Simulation summary

1. MgAgAs-type PdHoSb: r²SCAN shifted to the HSE06 gap direct absorption at 589 nm 30 per μm, efficiency of an ideal solar cell 0.5 μm thick by direct absorption 5.5 %
2. cubic RhGdTe (#216): r²SCAN shifted to the HSE06 gap direct absorption at 589 nm 22 per μm, efficiency of an ideal solar cell 0.5 μm thick by direct absorption 20.4 %
3. InGa7Sb8 (F-43m): r²SCAN+rVV10 shifted to the HSE06 gap direct absorption at 589 nm 24 per μm, efficiency of an ideal solar cell 0.5 μm thick by direct absorption 18.0 %
4. GeV4Se4S4 (F-43m): r²SCAN shifted to the HSE06 gap direct absorption at 589 nm 23 per μm, efficiency of an ideal solar cell 0.5 μm thick by direct absorption 23.9 %
5. Rb2CuSbCl6 (Fm-3m): r²SCAN+rVV10 shifted to the HSE06 gap direct absorption at 589 nm 0.00 per μm, efficiency of an ideal solar cell 0.5 μm thick by direct absorption 3.2 %
6. cubic SnCuIrHf (#216): r²SCAN shifted to the HSE06 gap direct absorption at 589 nm 43 per μm, efficiency of an ideal solar cell 0.5 μm thick by direct absorption 9.5 %
7. half-Heusler PbNiHf: r²SCAN shifted to the HSE06 gap direct absorption at 589 nm 50 per μm, efficiency of an ideal solar cell 0.5 μm thick by direct absorption 1.4 %
8. cubic RuBi<sub>12</sub>O<sub>20</sub> (#197): r²SCAN shifted to the HSE06 gap + SOC direct absorption at 589 nm 11 per μm, efficiency of an ideal solar cell 0.5 μm thick by direct absorption 25.8 %
9. rock-salt InN (Fm-3m): r²SCAN shifted to the HSE06 gap direct absorption at 589 nm 4.0 per μm, efficiency of an ideal solar cell 0.5 μm thick by direct absorption 10.8 %
10. cubic Bi<sub>5</sub>AgTe<sub>8</sub> (#216): r²SCAN+rVV10 shifted to the HSE06 gap direct absorption at 589 nm 29 per μm, efficiency of an ideal solar cell 0.5 μm thick by direct absorption 25.4 %
11. cubic AlIrRuTi (#216): r²SCAN shifted to the HSE06 gap direct absorption at 589 nm 51 per μm, efficiency of an ideal solar cell 0.5 μm thick by direct absorption 28.4 %
12. cubic RhAgCs<sub>2</sub>Br<sub>6</sub> (#225): r²SCAN+rVV10 shifted to the HSE06 gap direct absorption at 589 nm 0.12 per μm, efficiency of an ideal solar cell 0.5 μm thick by direct absorption 10.5 %
13. cubic TaRb<sub>2</sub>Br<sub>6</sub> (#225): r²SCAN+rVV10 shifted to the HSE06 gap direct absorption at 589 nm 0.00 per μm, efficiency of an ideal solar cell 0.5 μm thick by direct absorption 9.6 %
14. cubic NbK<sub>6</sub>As<sub>3</sub>O (#198): r²SCAN+rVV10 shifted to the HSE06 gap direct absorption at 589 nm 15 per μm, efficiency of an ideal solar cell 0.5 μm thick by direct absorption 21.0 %
15. Ra2LuRuO6 (Fm-3m): r²SCAN shifted to the HSE06 gap direct absorption at 589 nm 0.00 per μm, efficiency of an ideal solar cell 0.5 μm thick by direct absorption 7.3 %
16. HfFeRuGe (F-43m): r²SCAN shifted to the HSE06 gap direct absorption at 589 nm 14 per μm, efficiency of an ideal solar cell 0.5 μm thick by direct absorption 32.0 %
17. Ca6Sn2NCl (Fm-3m): r²SCAN+rVV10 shifted to the HSE06 gap direct absorption at 589 nm 31 per μm, efficiency of an ideal solar cell 0.5 μm thick by direct absorption 15.0 %
18. cubic Ti<sub>4</sub>Fe<sub>3</sub>CaO<sub>12</sub> (#204): r²SCAN+U shifted to the HSE06 gap direct absorption at 589 nm 0.0064 per μm, efficiency of an ideal solar cell 0.5 μm thick by direct absorption 13.7 %
19. NaAg3ZrTe4 (P-43m): r²SCAN+rVV10 shifted to the HSE06 gap direct absorption at 589 nm 0.00 per μm, efficiency of an ideal solar cell 0.5 μm thick by direct absorption 5.7 %
20. cubic YPtSb (yttrium platinum antimonide) (#216): r²SCAN shifted to the HSE06 gap direct absorption at 589 nm 27 per μm, efficiency of an ideal solar cell 0.5 μm thick by direct absorption 24.5 %
21. cubic BiRb<sub>2</sub>Cs (#225): r²SCAN shifted to the HSE06 gap + SOC direct absorption at 589 nm 27 per μm, efficiency of an ideal solar cell 0.5 μm thick by direct absorption 14.7 %
22. Ra2InSbO6 (Fm-3m): r²SCAN shifted to the HSE06 gap direct absorption at 589 nm 0.00 per μm, efficiency of an ideal solar cell 0.5 μm thick by direct absorption 10.6 %
23. cubic SnRhTa (#216): r²SCAN shifted to the HSE06 gap direct absorption at 589 nm 1.5 per μm, efficiency of an ideal solar cell 0.5 μm thick by direct absorption 15.0 %
24. Cs2MnPdBr6 (Fm-3m): r²SCAN+U+rVV10 shifted to the HSE06 gap direct absorption at 589 nm 21 per μm, efficiency of an ideal solar cell 0.5 μm thick by direct absorption 13.1 %
25. Ba2YOsO6 (Fm-3m): r²SCAN shifted to the HSE06 gap direct absorption at 589 nm 0.00 per μm, efficiency of an ideal solar cell 0.5 μm thick by direct absorption 6.2 %
26. cubic AlAuYLi (#216): r²SCAN shifted to the HSE06 gap direct absorption at 589 nm 56 per μm, efficiency of an ideal solar cell 0.5 μm thick by direct absorption 4.4 %
27. MgTiRhAl (F-43m): r²SCAN shifted to the HSE06 gap direct absorption at 589 nm 60 per μm, efficiency of an ideal solar cell 0.5 μm thick by direct absorption 13.3 %
28. Cs2CdSnBr6 (Fm-3m): r²SCAN+rVV10 shifted to the HSE06 gap direct absorption at 589 nm 0.00 per μm, efficiency of an ideal solar cell 0.5 μm thick by direct absorption 5.4 %
29. cubic MnPb<sub>2</sub>TeO<sub>6</sub> (#225): r²SCAN+U shifted to the HSE06 gap direct absorption at 589 nm 0.00 per μm, efficiency of an ideal solar cell 0.5 μm thick by direct absorption 3.1 %
30. Ba2Si (Fm-3m): r²SCAN shifted to the HSE06 gap direct absorption at 589 nm 42 per μm, efficiency of an ideal solar cell 0.5 μm thick by direct absorption 9.3 %
31. cubic CdSe (cadmium(II) selenide) (#223): r²SCAN+rVV10 shifted to the HSE06 gap direct absorption at 589 nm 5.2 per μm, efficiency of an ideal solar cell 0.5 μm thick by direct absorption 28.4 %
32. cubic SnPb<sub>3</sub>Te<sub>4</sub> (#221): r²SCAN+rVV10 shifted to the HSE06 gap direct absorption at 589 nm 89 per μm, efficiency of an ideal solar cell 0.5 μm thick by direct absorption 6.8 %